First-principles data

crystal & system & theory & remark & spin-orbit correction to the optical effective mass m*_opt in a rigid-band model of the pristine host at equal electron density [%] \\
\hline
MgZnO2:Zr (space group Pmc2₁) with Zr substituting 6.25% of Mg, [Zr_Mg] = 1.3×10²¹ cm⁻³ & ordered alloy, periodic array of neutral dopants, at the undoped r2SCAN lattice & r2SCAN & the same calculation in HSE06 missed its lab check & 0.0 \\
heavily germanium-doped InN (P63mc, 6.25% of the indium replaced, 2.0×10²¹ dopant atoms/cm³) & periodic array of neutral dopants, at the undoped r2SCAN lattice & r2SCAN & the same calculation in HSE06 missed its lab check & 0.0 \\
hexagonal ZnO (P63mc) in which As substitutes for 1.39% of the Zn (dopant concentration 5.9×10²⁰ cm⁻³) & periodic array of neutral dopants, at the undoped r2SCAN lattice, site symmetry m & r2SCAN & the same calculation in HSE06 missed its lab check; another form is close in energy, and other methods may prefer it & 0.0 \\
Pmc2₁ MgZnO2 with an Sb-for-Mg substitution level of 3.12% (6.6×10²⁰ cm⁻³) & ordered alloy, periodic array of neutral dopants, at the undoped r2SCAN lattice & r2SCAN & the same calculation in HSE06 missed its lab check & 0.0 \\
heavily zirconium-doped GaN (P63mc, 6.25% of the gallium replaced, 2.7×10²¹ dopant atoms/cm³) & periodic array of neutral dopants, at the undoped r2SCAN lattice & r2SCAN & the same calculation in HSE06 missed its lab check; dopant states pin the Fermi level, so the carrier count is an estimate & 0.0 \\
InAlP2 (P-4m2) with 1.56% Te substitution for P (3.4×10²⁰ cm⁻³) & ordered alloy, periodic array of neutral dopants, at the undoped r2SCAN lattice & r2SCAN & the same calculation in HSE06 missed its lab check & 2 \\
InAlP2 (P-4m2) with Si on 6.25% of the In sites (6.8×10²⁰ cm⁻³) & ordered alloy, periodic array of neutral dopants, at the undoped r2SCAN lattice & r2SCAN & the same calculation in HSE06 missed its lab check & 1 \\